First-principles data

one Zr adatom at the triangular-microfaceted B step of the Pd(111) surface
functional: transition-state theory on r2SCAN+rVV10 with PBEsol's prefactor
remark: this method missed its lab check on barriers; the adatom is metastable, as it's lower once it enters or rearranges the surface; the slab's magnetism may be an artefact
hopping rate per path along the step edge, at its foot, at 25 °C: 80000 s⁻¹
hopping rate per path along the step edge, at its foot, at 100 °C: 2.4e+06 s⁻¹
hopping rate per path along the step edge, at its foot, at 250 °C: 1.2e+08 s⁻¹
hopping rate per path along the step edge, at its foot, at 400 °C: 1e+09 s⁻¹

amorphous multicomponent oxide with In, Ga and Zn cations in a mole ratio of 2:3:1, O atom (of a hydroxyl; neighbours Zn at 1.97 Å (which has 4 O), In at 2.14 Å (5 O), In at 2.55 Å (6 O); H at 0.974 Å; 0.97 Å from the defect) at interstitial H (charge +1; as a hydroxyl; nearest metals Zn at 2.3 Å, Ga at 2.6 Å, In at 2.6 Å, In at 2.7 Å and Ga at 2.9 Å), broadening of 1 eV, energy axis shifted so the ZnO peak matches experiment
functional: LAK with a full core hole on r2SCAN geometries
remark: such values missed their lab check; a learned potential made the glass
leading-edge position of the O K-edge XAS at σ_abs = 0.25 Mb: 533.10 eV
O K-edge XAS centroid (528–548 eV): 539.56 eV
E_peak (O K-edge XAS, peak 1 of 4): 537.0 eV
energy of the 2nd of 4 peaks in the O K-edge XANES: 538.6 eV
energy of the 3rd of 4 peaks in the O K-edge XAS spectrum: 543.7 eV
position of the 4th of 4 absorption peaks at the O K edge: 547.0 eV

amorphous gallium zinc oxide with an atomic Ga:Zn ratio of 5:1, Ga atom (bonded to 4 O; 3.90 Å from the defect) at interstitial H (charge +1; as a hydroxyl; nearest metals Ga at 2.3 Å, Ga at 2.8 Å, Ga at 2.9 Å, Zn at 2.9 Å and Ga at 3.1 Å)
functional: LAK on r2SCAN geometries
remark: such values missed their lab check; a learned potential made the glass
⁷¹Ga C_Q: -19.5 MHz

amorphous In-Ga oxide (In:Ga = 3:1), In atom (bonded to 6 O; 3.90 Å from the defect) at interstitial H (charge -1; as a hydroxyl; nearest metals In at 2.6 Å, In at 2.6 Å, In at 2.9 Å, In at 3.2 Å and In at 3.5 Å)
functional: r²SCAN
remark: not checked against measurements; a learned potential made the glass; metals trap two of the electrons, and in HSE06 such forms are almost never as stable as charge +1; without the cell's charged background, about 0.2 eV higher per unit of positive charge; with the core hole its sign may differ
initial-state contribution to the In 1s binding energy shift from the average over In atoms in the defect-free film: -0.13 eV
defect-induced initial-state shift in the In 1s binding energy of the same atom: 0.15 eV